Simulation summary

Within GGA-PBE, a sheet of Al2SeS (on the lattice of Ga2SeS) is found to have a lowest zone-center optical phonon frequency (negative if imaginary) of 72.86 cm⁻¹.

Within EAM (force field), D022 MoAl3 (remark: doubtful: it relaxed to a cell whose proportions differ from the given one's by over 8%) is found to have a lowest zone-center optical phonon frequency (negative if imaginary) of 136.4 cm⁻¹.

A nanosheet of AgP2BiS6 (constrained to the AgP2BiSe6 lattice) was studied in PET-OMAD-S (machine-learned potential) (remark: doubtful: a control may not isolate what it is meant to, or may not be quite as described), where its lowest zone-center optical phonon frequency (negative if imaginary) equals 26.75 cm⁻¹.

tetragonal ordered Ba0.5Ca0.5ZrO3 (I-42m) was studied in MACE-MPA-0+D3(BJ) (machine-learned potential), where its lowest zone-center optical phonon frequency (negative if imaginary) equals -111.6 cm⁻¹.

Within PET-OMAD-S (machine-learned potential), TaSi3C4 (Cm) is found to have a lowest zone-center optical phonon frequency (negative if imaginary) of 148.7 cm⁻¹.

Within SevenNet-l3i5 (machine-learned potential), tetragonal CuAuGa2Se4 (I-4) is found to have a lowest zone-center optical phonon frequency (negative if imaginary) of 17.59 cm⁻¹.

tetragonal KLaZr2O6 (P4/mmm) (constrained to the KLaTi2O6 lattice) was studied in PBEsol+U, where its lowest zone-center optical phonon frequency (negative if imaginary) equals -172.0 cm⁻¹.

Within PET-OMat-S (machine-learned potential), L12 YPt3 is found to have a lowest zone-center optical phonon frequency (negative if imaginary) of 110.0 cm⁻¹.

TiIrCo2 (P4/mmm) was studied in r²SCAN, where its lowest zone-center optical phonon frequency (negative if imaginary) equals 167.3 cm⁻¹.

Within SevenNet-0 (machine-learned potential), rhombohedral SrAl2HfO6 (R32) is found to have a lowest zone-center optical phonon frequency (negative if imaginary) of -234.0 cm⁻¹.

MgCuO2 (P-6m2) was studied in PET-OMat-S (machine-learned potential), where its lowest zone-center optical phonon frequency (negative if imaginary) equals 183.1 cm⁻¹.

A nanosheet of yttrium iodide was studied in PW91, where its lowest zone-center optical phonon frequency (negative if imaginary) equals 29.82 cm⁻¹.